DFT results

PBEsol run on As2 Ga7 N2 P3 (space group P1, triclinic), substitutional sulfur impurity at the nitrogen site (SN) (site 2 of 2), 1 in 4 (remark: doubtful) finished: ΔE_sub = -0.6 eV
SevenNet-0 (machine-learned potential) run on orthorhombic calcium titanate (space group Pnma, orthorhombic), substitutional copper impurity at the calcium site (CuCa), 1 in 8 finished: ΔE_sub = 6.0 eV
PBEsol run on zircon-type lutetium orthovanadate, substitutional tellurium impurity at the vanadium site (Te_{V}), 1 in 8 finished: ΔE_sub = 7.1 eV
HSE06 run on Ba1 Pd1 Te1 (space group P63/mmc, hexagonal), substitutional yttrium impurity at the barium site (YBa), 1 in 8 finished: ΔE_sub = 1.7 eV